Q: What does PBEsol on r2SCAN+rVV10 geometries give for a free-standing (010) slab of polar orthorhombic (Pca21) HfO<sub>2</sub> with 6 cation layers (polar axis c, 2×1 cell, bare, doped with 1 Si for Hf per 53 Å² cell, dopants in the second cation layer at the face with the higher vacuum level before doping) (remark: not checked against measurements)?
A: The Si solution energy E<sub>sol</sub> (α-cristobalite as source, monoclinic HfO<sub>2</sub> as by-product) is 0.426 eV per Si and the ΔE<sub>vac</sub>(doped) − ΔE<sub>vac</sub>(undoped), both taken as the originally higher-E<sub>vac</sub> face minus the originally lower one is -0.25 eV.

Task: estimate the PBEsol on HSE06 geometries result for the vacancy-gallium pair (VAs–GaAs) in zinc-blende GaAs (No. 216) (charge +2, spin 1/2, about Cs symmetry) (remark: probably depends on the cell's size).
Answer: integrated spin density summed over all As sites 0.50 electrons and integrated spin density summed over all Ga sites 0.50 electrons

Task: estimate the rev-vdW-DF2 result for Sc in place of one Ta atom 1.2 Å below the Si-terminated TaSi2(10-12) surface.
Answer: z(Sc) − z(top atoms of clean surface) -0.87 Å, off-site displacement of Sc 0.36 Å, nearest Sc–Si separation 2.70 Å, nearest Sc–Ta separation 3.25 Å, Sc Bader charge 1.36 e and maximum host-atom displacement 0.40 Å

Task: estimate the r2SCAN+rVV10 result for an argon interstitial defect (Ar<sub>i</sub>) in hexagonal MoTe<sub>2</sub> (remark: this charge state isn't settled).
Answer: closest argon–tellurium distance, charge state 0 2.94 Å